First-principles data

1. Hf₂VS₄Te₂, substitutional P on the S site (P_S) (next to 1 Hf and 2 V) in a sheet, 1 in 12: r²SCAN mean density of states in a window of roughly ±0.4 eV centred on EF 0.275 states/eV per atom, spin polarization ratio near the Fermi energy 58.68 %, total magnetization of the cell 3.878 Bohr magnetons, highest spin moment of any atom 1.585 Bohr magnetons
2. La-Ag-Al compound LaAg₃Al₂ [P6/mmm]: r2SCAN+D3(BJ) mean density of states in a window of roughly ±0.4 eV centred on EF 0.526 states/eV per atom
3. V-Mo-Cr compound V₄MoCr₃ [Pmmm], neutral Cr on the Mo site (Cr_Mo), 32-atom cell: revTPSS mean density of states in a window of roughly ±0.4 eV centred on EF 1.021 states/eV per atom
4. zirconium molybdenum nitride (ZrMoN₂) [P6̄m2]: HSE mean density of states in a window of roughly ±0.4 eV centred on EF 0.293 states/eV per atom